Simulation summary

When a Cl atom (bonded to Mo, and to Al of the surface) of intact adsorbed MoO2Cl2 on clean (101̄0)-oriented AlN surface (surface coverage 1.08 nm⁻²) is calculated with PBEsol ΔSCF on r2SCAN+rVV10 geometries (remark: not checked against measurements; partly dissociated, with a bond stretched by over 18%; at best metastable, as a reacted form is lower), the core-level Cl 2p3/2 binding-energy shift (relative to Cl bonded to Mo in gaseous MoO2Cl2) is -2.35 eV.